| Formula | System | Functional | Remark | Result |
|---|---|---|---|---|
| OH-terminated α-cristobalite SiO2(101) bearing 4.9 single Si–OH groups per square nanometer | O atom (in CrHO3; bonded to Cr; one of 2 alike) of the adsorbed product of the step O-CrO2Cl* + H2O → O-CrO2(OH)* + HCl (earlier: CrO2Cl2 binds at O-H and loses Cl as HCl), surface concentration Γ = 0.61 nm⁻² | r2SCAN ΔSCF on r2SCAN+rVV10 geometries | not checked against measurements; the product may have lower forms | initial-state part of the O 1s shift (relative to O bonded to Cr in gaseous CrO2Cl2) -0.90 eV |
| adsorbate-free Mo(110) | O atom (bonded to C and Si) of intact adsorbed SiPh(OMe)3, surface concentration Γ = 0.65 nm⁻² | r2SCAN ΔSCF on r2SCAN+rVV10 geometries | not checked against measurements | initial-state part of the O 1s shift (relative to O bonded to C and Si in gaseous SiPh(OMe)3, after adding the adsorbate-free surface's work function) 1.69 eV |